DFT results

Compound & Space group & Functional & Electron density of states mass [m_e] & Effective density of conduction states at 300 K [per cm³] & Distance to the next conduction band [eV] & Hole mass [m_e] & Hole density of states mass [m_e] & Effective density of valence states at 300 K [per cm³] \\
\hline
barium gold antimonide (Ba8AuSb5) & I-4, tetragonal & r2SCAN+rVV10 & 6.4 & 4.1e+20 & 0.04 & 1.3 & 3.1 & 1.3e+20 \\
Rb5H3Cl2 & C2/m, monoclinic & r2SCAN+rVV10 & 0.90 & 2.2e+19 & 0.56 & 6.1 & 9.0 & 6.8e+20 \\
potassium thorium neptunium nitride (K3Th2NpN6) & C2/m, monoclinic & r²SCAN & 28 & 3.7e+21 & 0.41 & 1.5 & 3.3 & 1.5e+20 \\
C8H10Br2 & C2/c, monoclinic & r2SCAN+rVV10 & 5.5 & 3.2e+20 & 0.01 & 4.8 & 6.6 & 4.2e+20 \\